First-principles data

Crystal, Space group, Functional, Remark, Formation enthalpy [eV per atom]
CsGd3Na2S6, "C2/m, No. 12", HSE06, -, -1.94
BaNaSb, "F-43m, No. 216", PBEsol+D3(BJ), -, -0.76
GaAlAs2, Pmc21, r2SCAN, -, -0.53
ordered Cd0.5Mg0.5S0.5Se0.5, "P-4m2, No. 115", PBEsol, -, -0.96
Fe2MnNZn, "P4/mmm, No. 123", LDA, doubtful: it includes the strain energy of another functional's geometry, -0.22
ordered MoSi0.5Ge0.5, "Amm2, No. 38", optB88-vdW, -, 0.07
AgNiSi6Sr2, "Amm2, No. 38", rSCAN, doubtful: it includes the strain energy of another functional's geometry, -0.32
AuNi2Si, "I4/mcm, No. 140", r2SCAN, -, -0.18